| crystal | case | theory | remark | ¹⁷O quadrupole coupling constant (C_Q) [MHz] | quadrupole asymmetry parameter η |
|---|---|---|---|---|---|
| amorphous In-Zn mixed oxide with a molar In-to-Zn ratio of 2:1 | O atom (bonded to 3 In and 1 Zn; 2.80 Å from the defect) at interstitial H (charge -1; as H on metal; nearest metals Zn at 1.7 Å, In at 2.0 Å, Zn at 2.7 Å, In at 2.8 Å and In at 3.2 Å) | r2SCAN | such values missed their lab check; a learned potential made the glass; usually not the lowest form at this charge | -1.99 | 0.38 |